According to r²SCAN, Be on In's site in bixbyite In2O3 [Ia-3] (charge -1, on the In site with 6 O at 2.13 to 2.23 Å) (remark: such values missed their lab check) has an initial-state O 1s binding-energy shift from the perfect crystal (mean over 2 atoms 1.6 Å from the defect's centre) of -0.46 eV, an initial-state O 1s binding-energy shift from the perfect crystal (one atom 1.7 Å from the defect's centre) of -0.44 eV, an initial-state O 1s binding-energy shift from the perfect crystal (mean over 2 atoms 2.9 Å from the defect's centre) of -1.12 eV, an initial-state O 1s binding-energy shift from the perfect crystal (one atom 3.1 Å from the defect's centre) of -1.19 eV, an initial-state O 1s binding-energy shift from the perfect crystal (one atom 3.4 Å from the defect's centre) of -0.22 eV and an initial-state O 1s binding-energy shift from the perfect crystal (one atom 3.5 Å from the defect's centre) of -0.23 eV.

At the GGA-PBEsol level, m-phase ZrO2 with P21/c symmetry (-2% biaxial strain relative to the polar phase's (001) plane, lowest-energy orientation for this phase) (remark: not checked against measurements) shows a shortest edge of the pseudocubic cell of 4.950 Å, a middle edge of the pseudocubic cell of 5.152 Å and a longest edge of the pseudocubic cell of 5.371 Å.

At the ωB97X-D3(BJ) level, the transition state of the gas-phase protolysis SiH3N(CH3)2 + HCOOH → SiH2(N(CH3)2)(OCHO) + H2 (singlet pathway) shows a magnitude of the imaginary frequency of 762 cm-1, a Si-H distance (additional bond between the two reactants) of 2.20 Å, a Si-H Mayer bond order (additional bond between the two reactants) of 0.14 and a total Hirshfeld charge on the first reactant's atoms of 0.07 e.

According to HSE, Pca2_1 Hf0.5Zr0.5O2:Nb with 12.5% Nb and 3.12% charge-compensating vacancies, both on the cation sublattice (fully relaxed Zr14Hf13Nb4O64 supercell, one special quasi-random structure) (remark: not checked against measurements) has a calculated band gap (counting any defect levels) of 4.58 eV.

At the r2SCAN-D4//PBE0-D3(BJ) level, the gas-phase reaction WCl(NMe2)5 → WCl(NMe2)4 + NMe2 (remark: not checked against measurements) shows a bond dissociation enthalpy at 298 K of 197.0 kJ/mol.

At the r²SCAN level, a vacancy of O next to interstitial H in HfO2 [Pca21] (in its lowest form at each charge) (remark: not checked against measurements) shows a lowest principal value of the elastic dipole (positive if it expands the crystal) (charge -3, Fermi level at the valence band top) of -0.6 eV, a middle principal value of the elastic dipole (positive if it expands the crystal) (charge -3, Fermi level at the valence band top) of 11.9 eV and a highest principal value of the elastic dipole (positive if it expands the crystal) (charge -3, Fermi level at the valence band top) of 20.7 eV.

At the r2SCAN-D4//ωB97X-D3(BJ) level, the gas-phase oxygen atom transfer (OAT) reaction of VOCl3 with CO forming VCl3 and CO2 (remark: the same calculation in ωB97M-V missed its lab check on transition metals' reaction enthalpies) shows a reaction enthalpy at 298 K of 12.2 kJ/mol.

According to PBE0-D3(BJ)//ωB97X-D3(BJ), the gas-phase dissociative ionization e⁻ + Si(nPr)Cl3 → Si(nPr)Cl2 + Cl⁺ + 2 e⁻ (remark: not checked against measurements) has a thermochemical threshold energy at 0 K of 17.66 eV.

According to transition-state theory on HSE06-D3(BJ)//r2SCAN+rVV10, bis(ethylcyclopentadienyl)ruthenium adsorbed on a full inhibitor layer of butanal (bound by butanal → C4H8O*; 0.9 per nm²) on a-Si3N4 surface bearing 4.3 NH2 groups and 4.3 NH groups per nm² (supercell area of 1.16 nm²) (remark: not checked against measurements; one patch of a glass that a learned potential made; the slab has a lower form; with estimated vibrations) has a Arrhenius activation energy of molecular desorption (250 °C) of 1.07 eV, a log10 of the rate constant of molecular desorption in s⁻¹ (150 °C) of 5.5, a log10 of the rate constant of molecular desorption in s⁻¹ (250 °C) of 7.9 and a log10 of the rate constant of molecular desorption in s⁻¹ (350 °C) of 9.6.

According to r2SCAN+rVV10, a gain peak (mostly the symmetric Si-H stretch of SiH3 bonded to Si) in the infrared difference spectrum (after less before, reacting groups only, field normal to the surface, 20 cm-1 line width) of the step Si2H6(g) → SiH3* + SiH3* (at the two atoms of one dimer (bare Si and bare Si)) on otherwise H-covered Si0.25Ge0.75(001)-2×1 (2.5 nm² cell) (remark: the product may have lower forms) has a harmonic wavenumber of 2198 cm-1.

At the r2SCAN+rVV10//rev-vdW-DF2 level, MoO2 on C/Mo(110) at an C precoverage of 7.1 atoms/nm² (A = 1.12 nm²) (remark: the same calculation in rev-vdW-DF2 missed its lab check on clean surfaces; the surface itself rearranges; the layer rearranges into a higher form than its reference, and a lower one may exist; the layer has a lower arrangement that the search missed; the search may have missed a lower arrangement of the layer; may include a further rebuilding of the surface) shows an adsorption energy (negative if bound) of -7.60 eV.

According to r2SCAN+rVV10, the band of the O-H stretch of hydrogen-bonded OH bonded to Si (the higher in wavenumber of 2 such; 2 modes per cell) at the reacting site after the step O-H* + SiMe3Cl → O-SiMe3* + HCl on amorphous SiO2 with 4.1 OH per nm² (1.5 nm² cell) (remark: one small patch, and a learned potential made the glass; the product may have lower forms) has a mean length of the stretching bonds of 0.972 Å, a Cartesian force constant between the bond's two atoms (along the bond) of 44.6 eV/Å² and a hydrogen-bond length from H to O of 1.90 Å.

At the harmonic transition-state theory on rev-vdW-DF2 level, AlH2F(ads) → AlHF(ads) + H(ads) on the Rh(111) surface (remark: this method missed its lab check on barriers; a bond is so stretched that an adsorbate may be little more than its pieces) shows a log10 of the backward rate constant in s⁻¹ (300 °C, per site at unit coverages) of 12.5.

At the GGA-PBEsol level, a rutile TiO2/ZrO2 (001) superlattice (7 and 1 cation planes in turn, stress-free, space group Pmna, the ideal rutile cell's axes a ≤ b) (remark: not checked against measurements) shows a lattice constant a of 4.633 Å, a lattice constant b of 4.633 Å, a lattice constant c of 2.982 Å, a volume per formula unit of 32.00 Å³ and a largest deviation of a cell angle from 90° of 0.8 degrees.

According to GGA-PBEsol, Ta2Be17 [R-3m] (r2SCAN structure) has a product ρλ of resistivity and mean free path (constant mean free path, along a) of 16.2 ×10⁻¹⁶ Ω m², a product ρλ of resistivity and mean free path (constant mean free path, along c) of 14.3 ×10⁻¹⁶ Ω m² and a product ρλ of resistivity and mean free path (constant mean free path, from the conductivity's mean over directions) of 15.5 ×10⁻¹⁶ Ω m².

According to r2SCAN-D4//ωB97X-D3(BJ), the NF⁻ + O dissociation channel of electron attachment to an isolated FNO molecule (remark: not checked against measurements) has a thermochemical threshold energy at 0 K of 5.65 eV.

According to HSE06 ΔSCF on r2SCAN geometries, a metal with a share of the trapped electrons at interstitial H (charge -1; with two electrons trapped on metals) in amorphous multicomponent oxide with In, Ga and Zn cations in a mole ratio of 5:1:6 (remark: not checked against measurements; a learned potential made the glass; without the cell's charged background, about 0.2 eV higher per unit of positive charge; most sites may ionize in a larger cell; some sites aren't minima in HSE06; most sites include a lasting rearrangement of the glass; most sites are probably less stable than at charge +1) has a core-level In 3d binding-energy shift (relative to its element's mean in the defect-free film, mean over 17 sites where that is In) of -0.42 eV, a core-level In 3d binding-energy shift (relative to its element's mean in the defect-free film, lowest of 17 sites where that is In) of -0.72 eV, a core-level In 3d binding-energy shift (relative to its element's mean in the defect-free film, highest of 17 sites where that is In) of -0.12 eV, a core-level In 3d binding-energy shift (relative to its element's mean in the defect-free film, mean over the 9 sites where it's bonded to 3 O) of -0.44 eV, a core-level In 3d binding-energy shift (relative to its element's mean in the defect-free film, mean over the 8 sites where it's bonded to 4 O) of -0.39 eV and a core-level Zn 2p binding-energy shift (relative to its element's mean in the defect-free film, mean over 7 sites where that is Zn) of -0.12 eV.

According to RPBE ΔSCF on r2SCAN+rVV10 geometries, an N atom (bonded to 2 C and Al; one of 3 alike) of intact adsorbed Al(NMe2)3 on Ru(0001), with a quarter layer of O in hcp hollows (2×2) (coverage 0.99 per nm²) (remark: not checked against measurements) has a core-level N 1s binding-energy shift (relative to N bonded to 2 C and Al in gaseous Al(NMe2)3, after adding the adsorbate-free surface's work function) of -0.67 eV.

At the rev-vdW-DF2//r2SCAN+rVV10 level, the reaction [C6H3N3]H* + RuO4 → [C6H3N3]ORuO2(OH)* at a full inhibitor layer of benzotriazole (bound by benzotriazole → C6H4N3* + ½ H2; 4.7 per nm²) on clean (111) surface of copper (supercell area of 1.48 nm²) (remark: not checked against measurements) shows a reaction energy (from the separated reactants to the adsorbed products) of -1.48 eV.

At the LC-ωPBE-D3(BJ)/SMD//B3LYP-D4 level, the aqueous cleavage of the Si-C bond of Si(OH)3-CH2NH2 (a cluster model of a low-k film, as made or after a plasma) by water (extra explicit H2O: 3, medium: pure water, mechanism: associative) (remark: this method missed its lab check) shows a Gibbs energy of the reactant complex relative to the separated reactants (25 °C) of 3.1 kJ/mol, a Gibbs energy of the first transition state relative to the separated reactants (Si-O forms, 25 °C) of 49.0 kJ/mol, a Gibbs energy of the intermediate relative to the separated reactants (adduct, 25 °C) of 21.4 kJ/mol, a Gibbs energy of the second transition state relative to the separated reactants (Si-C breaks and H transfer, 25 °C) of 110.7 kJ/mol and a Gibbs energy of the product complex relative to the separated reactants (25 °C) of -103.9 kJ/mol.

According to optB88-vdW//rev-vdW-DF2, the reaction Pt(CH3)(CO)2* → Pt(CH3)(CO)* + CO* on Si-terminated PtSi(011) (axes b < a < c) (remark: this method puts whole depositions too far uphill; a pose with a barely broken bond is lower) has a reaction energy (each species adsorbed separately) of -0.07 eV.

According to ωB97M-V//ωB97X-D3(BJ), dissociative electron attachment to gas-phase SnH2(AsH3) producing SnH2⁻ and AsH3 (remark: not checked against measurements) has a thermochemical threshold energy at 0 K of -0.68 eV.

According to r²SCAN, a Zn atom (bonded to 5 O; to 4 O without the defect; 2.71 Å from the defect) at interstitial H (charge +1; as a hydroxyl; nearest metals Zn at 2.2 Å, Zn at 2.4 Å, Zn at 2.7 Å, In at 2.7 Å and In at 2.9 Å) in InGaZnO4 in the amorphous state (remark: not checked against measurements; a learned potential made the glass; without the cell's charged background, about 0.2 eV higher per unit of positive charge; with the core hole its sign may differ) has an initial-state Zn 1s binding-energy shift (relative to its element's mean in the defect-free film) of -0.01 eV and an initial-state Zn 1s binding-energy shift (relative to the same atom without the defect) of -0.05 eV.

At the PBEsol ΔSCF on r2SCAN+rVV10 geometries level, an N atom (bonded to N and C, and to Al of the surface) of intact adsorbed benzotriazole on bare NiAl(110) (coverage 1.08 per nm²) (remark: its lab check passed, but had no case like this) shows a core-level N 1s binding energy (from the Fermi level, calibrated to one measured line) of 399.67 eV.

According to ωB97M-V//ωB97X-D3(BJ), the gas-phase dissociation BBr3(SMe2)⁻ (in loosely held pieces) → BBr2(SMe2)⁻ (as loosely held pieces) + Br (remark: not checked against measurements; a ground state's spin is unsure) has a dissociation energy at 0 K of 4.02 eV.

At the optB88-vdW//rev-vdW-DF2 level, HCOOH(ads) → HCOO(ads) + H(ads) on the Ir(211) surface (remark: the same calculation in rev-vdW-DF2 missed its lab check) shows an activation barrier from the adsorbed reactant of 0.24 eV and an energy of the transition state relative to the gas-phase reactant of -0.89 eV.

According to RPBE-D3//r2SCAN+rVV10, TiCl4 adsorbed at the fluorinated (10-10) face of wurtzite ZnO, 11.9 F per square nanometre (coverage 0.75 per nm², reacted: split into TiCl3 (on F, O and Zn) and Cl (on Zn), 1 Ti-Cl bond opened) (remark: not checked against measurements; the surface is metastable, as it has a lower form; other products may be lower) has a reactive adsorption energy from the gas (negative if exothermic) of -0.87 eV.

At the HSE level, H at an interstitial site paired with P at the Si position in 4H-silicon carbide [P63mc] (4H polytype, charge +1, spin 1/2, on the hexagonal site of Si, about C3v symmetry, nucleus: Si with 4 C at 1.87 to 1.92 Å, 3.15 Å from the atom with the most spin, mean of 6 alike) (remark: this charge is never the stable one; the isotropic part lacks core polarization) shows an isotropic ²⁹Si hyperfine coupling a of -7.93 MHz and an axial ²⁹Si hyperfine coupling b (A∥ = a + 2b) of -1.47 MHz.

At the r2SCAN+rVV10 level, the reaction [C2H3O2]* + HfCl4 → Cl* + [C2H3O2]HfCl3* at a full inhibitor layer of acetic acid (bound by AcOH → C2H3O2* + ½ H2; 7.2 per nm²) on bare Pt(111) (1.67 nm² cell) (remark: an inhibitor lifts off the surface, over an unknown barrier; an unconfirmed saddle; includes a rearrangement of the surface) shows a Bader charge of the reacting Pt atom at the transition state of 0.06 e, a Bader charge of the reacting O atom at the transition state of -1.25 e, a Bader charge of the reacting Hf atom at the transition state of 2.56 e and a Bader charge of the reacting Cl atom at the transition state of -0.38 e.

According to rev-vdW-DF2, an adlayer of atomic Ru on Ru/Si-terminated CsCl-type RuSi(110) (A = 0.97 nm²) (remark: not checked against measurements; lies above a mixture of thinner and denser layers in rev-vdW-DF2; the program warned about an electronic state) has a mean formation energy per adsorbate (8.2 per nm², against Ru(s)) of 1.16 eV and a mean formation energy per adsorbate (14.4 per nm², against Ru(s)) of 0.82 eV.

At the ωB97X-D3(BJ) level, the gas-phase conversion of SiCl4 to SiH3SiCl3 via silylation by Si2H6 with release of SiH3Cl shows a Si-Cl distance (reacting bond in the first reactant) of 2.02 Å, a Si-Cl Mayer bond order (reacting bond in the first reactant) of 1.25, a Hirshfeld charge on the Si in the first reactant of 0.34 e, a Si-Si distance (reacting bond in the second reactant) of 2.33 Å, a Si-Si Mayer bond order (reacting bond in the second reactant) of 0.95 and a Hirshfeld charge on the Si at the reaction site in the second reactant of 0.2 e.

According to HSE, interstitial H near the a-Al2O3/a-InGaZn4O7 interface (depth of 1.7 Å in amorphous InGaZn4O7 from interface 2, 1 O neighbor(s) in charge state +1, 2 Zn neighbor(s) in charge state -1) (remark: one site in one model; this method missed its lab check) has an isotropic H-1 hyperfine coupling of the atom with the most spin (charge state 0) of 1231.6 MHz.